Computed values

r2SCAN+rVV10 run on Hf0.5Zr0.5O2 (polar orthorhombic, No. 29) doped with Y on 6.25% of cation sites and H on 3.12% of anion sites, fully relaxed, single Hf15Zr15Y2O62H2 SQS (remark: not checked against measurements) finished: cell length a = 5.258 Å, cell parameter b = 5.053 Å, unit-cell parameter c = 5.084 Å
r2SCAN run on NaCl-type AlN with 8.33% Zn and 8.33% Ge substitution on the cation sublattice, fully relaxed, single Al40Zn4Ge4N48 SQS (remark: not checked against measurements) finished: cell length a = 4.075 Å
r2SCAN+rVV10 run on ZrO2 (polar orthorhombic, No. 29) doped with Sc on 3.12% of cation sites and H on 1.56% of anion sites, fully relaxed, single Zr31ScO63H SQS (remark: not checked against measurements) finished: cell length a = 5.265 Å, cell parameter b = 5.059 Å, unit-cell parameter c = 5.084 Å
LDA run on (Mg, Si) co-doped layered hexagonal GaN with 8.33% Mg and 8.33% Si on the cation sites, layers held flat, epitaxially strained to the (0001) plane of the wurtzite phase at -2% biaxial strain, single Ga40Mg4Si4N48 SQS (remark: not checked against measurements) finished: cell length a = 3.084 Å, unit-cell parameter c = 5.226 Å